Computed values

Formula	Space group	Method	σ$_{abs}$/V for a small spherical nanoparticle in water at λ = 400–700 nm [μm²/μm³]	σ$_{abs}$/V for a small spherical nanoparticle in water at λ = 700–1350 nm [μm²/μm³]
MgRh$_2$In	P4/mmm, No. 123	DFT (r2SCAN)	20	7.0